Cu4HfSe4 (I-42m, no. 121) by r2SCAN (remark: signs depend on the cell's orientation) -> piezoelectric strain coefficient (d14) 0.0 pC/N, piezoelectric strain coefficient (d36) -2.4 pC/N
Ag2ZnSiTe4 (I-42m), holes by r2SCAN + spin-orbit coupling (remark: The undoped crystal's own electrons and holes change the coefficient by 10 μV/K or more up to 10¹⁸ per cm³ at 600 K and up to 10¹⁹ at 900 K, and the second set's often at heavier doping and lower temperature too. Those values, of which some even have their sign reversed, hang on the gap, and on giving electrons and holes the same relaxation time. r2SCAN usually makes a gap too narrow. HSE06 gives these bands a gap of 0.75 eV) -> Seebeck coefficient at 900 K (doping 1e+18 per cm³) -102 μV/K, Seebeck coefficient at 900 K (doping 1e+19 per cm³) 228 μV/K, Seebeck coefficient at 900 K (doping 1e+20 per cm³) 259 μV/K, Seebeck coefficient at 900 K (doping 1e+21 per cm³) 122 μV/K